formula	space group	case	functional	remark	E_form [eV]
monoclinic yttrium zirconium oxide (Y2ZrO5)	C2/c, No. 15	neutral missing zirconium atom, 32-site supercell, all Δμ = 0 relative to the elemental phases	PET-OMat-S (machine-learned potential)	doubtful: the cell, or its vacuum, may be too small for this result	14.91
trigonal In5GaP4As2	P3m1, No. 156	neutral native arsenic interstitial, 36-site supercell, all Δμ = 0 relative to the elemental phases	MS0	doubtful: it includes the strain energy of another functional's geometry	2.21
trigonal Sn5S6Se4	P-3m1, No. 164	neutral missing sulfur atom (site 2 of 3), 45-site supercell, all Δμ = 0 relative to the elemental phases	PET-OMAD-S+D3(BJ) (machine-learned potential)	-	1.89
rhombohedral copper cobalt nickel sulfide (CuCo3Ni2S8)	R3m, No. 160	neutral copper antisite on the cobalt site, 28-site supercell, all Δμ = 0 relative to the elemental phases	HSE06	doubtful: it includes the strain energy of another functional's geometry	1.99
orthorhombic calcium vanadium oxide (Ca2VO3)	Immm, No. 71	neutral vanadium antisite on the calcium site, 36-site supercell, all Δμ = 0 relative to the elemental phases	HSE06	-	1.18
hexagonal Fr3TeSe	P-6, No. 174	neutral tellurium antisite on the selenium site, 30-site supercell, all Δμ = 0 relative to the elemental phases	HSE06	doubtful: it includes the strain energy of another functional's geometry	0.30
monoclinic Ag-Al compound Ag8Al3	C2/m, No. 12	neutral missing aluminum atom (next to 12 Ag), in the aluminum-rich limit, using a cell of 33 atoms	LDA	doubtful: it includes the strain energy of another functional's geometry	1.43
orthorhombic Mo-Ir-Pt-Al compound Mo12Ir2PtAl	Pmm2, No. 25	neutral iridium antisite on the molybdenum site (next to 3 Ir, 10 Mo and 1 Pt), 32-site supercell, all Δμ = 0 relative to the elemental phases	PBEsol	-	-0.10
monoclinic Si5C	P2/m, No. 10	neutral native silicon interstitial, in the carbon-rich limit, using a cell of 24 atoms	PBEsol	-	1.29
cubic Y6In2CO	Fm-3m, No. 225	neutral native indium interstitial, 30-site supercell, all Δμ = 0 relative to the elemental phases	PET-OMAD-S (machine-learned potential)	-	3.25
monoclinic AuAsTe4	C2/m, No. 12	neutral native tellurium interstitial, 36-site supercell, all Δμ = 0 relative to the elemental phases	MACE-MPA-0 (machine-learned potential)	-	1.64
monoclinic TaSn2S4Se2	C2/m, No. 12	neutral missing sulfur atom (next to 1 Sn and 2 Ta), 27-site supercell, all Δμ = 0 relative to the elemental phases	vdW-DF	doubtful: it includes the strain energy of another functional's geometry	1.86